the surface reaction TiF2* + H* ⟶ TiF* + HF* on the N/Ti-terminated TiN(100) slab was studied in rev-vdW-DF2 (remark: freeing the products takes more than this barrier; a reactant or product has no intact minimum), where its Ti-F distance in the transition state (breaking bond) equals 2.68 Å, its F-H distance in the transition state (forming bond) equals 1.02 Å, its magnitude of the transition state's imaginary frequency (rigid slab) equals 55 cm-1, its net Bader charge on the adsorbate in the transition state equals 0.53 e and its zero-point correction to the forward barrier equals 0.06 eV.